According to rev-vdW-DF2, a bilayer of α-In2Se3 (fourfold side up) on α-In2Se3 (fourfold side down) in AbBcA AcBbA stacking (at -2% biaxial strain, sites lettered from the bottom, anions in capitals) (remark: not checked against measurements; a layer's own planes slip at some shifts, so it may keep its form only by symmetry; sensitive to the choice of valence shells) has an energy referenced to the AbBcA BaCcB stacking order of 98.12 meV per unit cell and a vdW gap d_vdW (atomic plane to atomic plane) of 3.781 Å.
According to r²SCAN+rVV10, a bilayer of α-In2Se3-type In2S3 (fourfold side up) on α-In2Se3-type In2S3 (fourfold side down) midway between AbBcA BaCcB and AbBcA CbAaC stacking (stacking order: bottom → top, anions: uppercase) (remark: not checked against measurements; a layer's own planes slip at some shifts, so it may keep its form only by symmetry) has an energy referenced to the AbBcA BaCcB stacking order of 21.46 meV per unit cell and a vdW gap d_vdW (atomic plane to atomic plane) of 3.131 Å.